thermally activated (plasma-free) ALD of TiN on TiN(100) exposing both N and Ti, exposures in the order TiI4, H2, NH3 (doses: 10 Pa for 2 s then 100 Pa for 10 s then 100 Pa for 10 s, with 5 s purges) was studied in a mean-field microkinetic model on r²SCAN+rVV10//rev-vdW-DF2 (worse than guessing on published processes) (remark: this model missed its lab check; the model lacks some of a nitride's states, so a lack of growth may be false; no growth of TiN; that may be false, as this functional puts deposition too far uphill), where its net number of N atoms deposited per unit area per cycle at 100 °C equals 0.00 atoms/nm², its net number of Ti atoms deposited per unit area per cycle at 100 °C equals 0.00 atoms/nm², its net number of N atoms deposited per unit area per cycle at 200 °C equals 0.00 atoms/nm², its net number of Ti atoms deposited per unit area per cycle at 200 °C equals 0.00 atoms/nm², its net number of N atoms deposited per unit area per cycle at 300 °C equals 0.00 atoms/nm² and its net number of Ti atoms deposited per unit area per cycle at 300 °C equals 0.00 atoms/nm².